Calculated properties

Calculations on antipolar orthorhombic (Pbca) ZrO2 with Gd on 6.25% of the cation sites and compensating vacancies on 1.56% of the O sites (clamped to the polar phase's (001) plane at +2% biaxial strain, in its own lowest orientation, one quasi-random Zr30Gd2O63 cell) with r²SCAN+rVV10 yield an effective CN of Gd of 6.4, a mean interatomic distance from Gd to its bonded neighbors of 2.306 Å, an effective CN of Zr of 6.7, a mean interatomic distance from Zr to its bonded neighbors of 2.159 Å, an effective CN of O of 3.4 and a mean interatomic distance from O to its bonded neighbors of 2.162 Å.